| Crystal | System | Functional | Result |
|---|---|---|---|
| gaseous RuCl(NH2) | name: amidochlororuthenium | ωB97M-V//ωB97X-D3(BJ) | Ru 4d contribution to the orbital occupied by the extra electron at the optimized anion geometry 75 %; Ru 5s contribution to the orbital occupied by the extra electron at the optimized anion geometry 22 %; RMS radius of the excess-electron orbital in the relaxed anion 1.4 angstrom |
| gaseous Ru(Me-amd)2(CO)2 | name: dicarbonylbis(N,N'-dimethylacetamidinato)ruthenium | ωB97M-V//ωB97X-D3(BJ) | Ru 4d contribution to the orbital occupied by the extra electron at the optimized anion geometry 63 %; N 2p contribution to the orbital occupied by the extra electron at the optimized anion geometry 16 %; N 2s contribution to the orbital occupied by the extra electron at the optimized anion geometry 6 %; Ru 5s contribution to the orbital occupied by the extra electron at the optimized anion geometry 6 %; RMS radius of the excess-electron orbital in the relaxed anion 1.7 angstrom |
| gaseous Ru(allyl)Br | name: (allyl)bromoruthenium | ωB97M-V//ωB97X-D3(BJ) | Ru 4d contribution to the orbital occupied by the extra electron at the optimized anion geometry 98 %; RMS radius of the excess-electron orbital in the relaxed anion 1.1 angstrom |
| gaseous RuFCl3 | name: trichlorofluororuthenium | ωB97M-V//ωB97X-D3(BJ) | Ru 4d contribution to the orbital occupied by the extra electron at the optimized anion geometry 81 %; Ru 5s contribution to the orbital occupied by the extra electron at the optimized anion geometry 10 %; Cl 3p contribution to the orbital occupied by the extra electron at the optimized anion geometry 5 %; RMS radius of the excess-electron orbital in the relaxed anion 1.2 angstrom |
| gaseous RuFCl | name: chlorofluororuthenium | ωB97M-V//ωB97X-D3(BJ) | Ru 4d contribution to the orbital occupied by the extra electron at the optimized anion geometry 51 %; Ru 5s contribution to the orbital occupied by the extra electron at the optimized anion geometry 43 %; RMS radius of the excess-electron orbital in the relaxed anion 1.6 angstrom |
| gaseous RuMe3 | name: trimethylruthenium | ωB97M-V//ωB97X-D3(BJ) | Ru 4d contribution to the orbital occupied by the extra electron at the optimized anion geometry 80 %; Ru 5s contribution to the orbital occupied by the extra electron at the optimized anion geometry 14 %; RMS radius of the excess-electron orbital in the relaxed anion 1.5 angstrom |
| gaseous Ru(CO)3(PMe3) | name: tricarbonyl(trimethylphosphine)ruthenium | ωB97M-V//ωB97X-D3(BJ) | Ru 4d contribution to the orbital occupied by the extra electron at the optimized anion geometry 31 %; C 2p contribution to the orbital occupied by the extra electron at the optimized anion geometry 28 %; O 2p contribution to the orbital occupied by the extra electron at the optimized anion geometry 12 %; Ru 5s contribution to the orbital occupied by the extra electron at the optimized anion geometry 8 %; P 3p contribution to the orbital occupied by the extra electron at the optimized anion geometry 8 %; P 3s contribution to the orbital occupied by the extra electron at the optimized anion geometry 4 % |
| gaseous RuHF2 | name: difluorohydridoruthenium | ωB97M-V//ωB97X-D3(BJ) | Ru 4d contribution to the orbital occupied by the extra electron at the optimized anion geometry 74 %; Ru 5s contribution to the orbital occupied by the extra electron at the optimized anion geometry 21 %; RMS radius of the excess-electron orbital in the relaxed anion 1.4 angstrom |
| gaseous Ru(EtCp)Me(CO) | name: carbonyl(ethylcyclopentadienyl)(methyl)ruthenium | ωB97M-V//ωB97X-D3(BJ) | Ru 4d contribution to the orbital occupied by the extra electron at the optimized anion geometry 58 %; C 2p contribution to the orbital occupied by the extra electron at the optimized anion geometry 30 %; RMS radius of the excess-electron orbital in the relaxed anion 1.8 angstrom |
| gaseous RuO2H2 | name: dihydridodioxoruthenium | ωB97M-V//ωB97X-D3(BJ) | Ru 4d contribution to the orbital occupied by the extra electron at the optimized anion geometry 50 %; O 2p contribution to the orbital occupied by the extra electron at the optimized anion geometry 48 %; RMS radius of the excess-electron orbital in the relaxed anion 1.4 angstrom |
| gaseous RuF2(CO) | name: carbonyldifluororuthenium | ωB97M-V//ωB97X-D3(BJ) | Ru 4d contribution to the orbital occupied by the extra electron at the optimized anion geometry 76 %; Ru 5s contribution to the orbital occupied by the extra electron at the optimized anion geometry 18 %; RMS radius of the excess-electron orbital in the relaxed anion 1.3 angstrom |
| gaseous RuCpH(CO) | name: carbonyl(cyclopentadienyl)hydridoruthenium | ωB97M-V//ωB97X-D3(BJ) | Ru 4d contribution to the orbital occupied by the extra electron at the optimized anion geometry 54 %; C 2p contribution to the orbital occupied by the extra electron at the optimized anion geometry 30 %; Ru 5s contribution to the orbital occupied by the extra electron at the optimized anion geometry 8 %; RMS radius of the excess-electron orbital in the relaxed anion 1.8 angstrom |
| gaseous Ru(NMe2)3 | name: tris(dimethylamido)ruthenium | ωB97M-V//ωB97X-D3(BJ) | Ru 4d contribution to the orbital occupied by the extra electron at the optimized anion geometry 66 %; Ru 5s contribution to the orbital occupied by the extra electron at the optimized anion geometry 25 %; RMS radius of the excess-electron orbital in the relaxed anion 1.7 angstrom |
| gaseous RuHCl | name: chlorohydridoruthenium | ωB97M-V//ωB97X-D3(BJ) | Ru 4d contribution to the orbital occupied by the extra electron at the optimized anion geometry 48 %; Ru 5s contribution to the orbital occupied by the extra electron at the optimized anion geometry 45 %; H 1s contribution to the orbital occupied by the extra electron at the optimized anion geometry 5 %; RMS radius of the excess-electron orbital in the relaxed anion 1.7 angstrom |
| gaseous RuOCl2 | name: dichlorooxoruthenium | ωB97M-V//ωB97X-D3(BJ) | Ru 4d contribution to the orbital occupied by the extra electron at the optimized anion geometry 65 %; O 2p contribution to the orbital occupied by the extra electron at the optimized anion geometry 26 %; Cl 3p contribution to the orbital occupied by the extra electron at the optimized anion geometry 6 %; RMS radius of the excess-electron orbital in the relaxed anion 1.4 angstrom |
| gaseous Ru(allyl)I(CO) | name: (allyl)(carbonyl)iodoruthenium | ωB97M-V//ωB97X-D3(BJ) | Ru 4d contribution to the orbital occupied by the extra electron at the optimized anion geometry 77 %; I 5p contribution to the orbital occupied by the extra electron at the optimized anion geometry 11 %; C 2p contribution to the orbital occupied by the extra electron at the optimized anion geometry 7 %; RMS radius of the excess-electron orbital in the relaxed anion 1.6 angstrom |